crystal	case	theory	result
gaseous Bi(OH)2	name: dihydroxobismuth	ωB97M-V//ωB97X-D3(BJ)	contribution of bismuth 6p atomic orbitals to the molecular orbital that loses an electron on vertical ionization 85 %; contribution of oxygen 2p atomic orbitals to the molecular orbital that loses an electron on vertical ionization 11 %; RMS radius of the orbital vacated by vertical ionization 1.8 Å
gaseous BiCl2	name: bismuth dichloride	ωB97M-V//ωB97X-D3(BJ)	contribution of bismuth 6p atomic orbitals to the molecular orbital that loses an electron on vertical ionization 80 %; contribution of chlorine 3p atomic orbitals to the molecular orbital that loses an electron on vertical ionization 18 %; RMS radius of the orbital vacated by vertical ionization 1.9 Å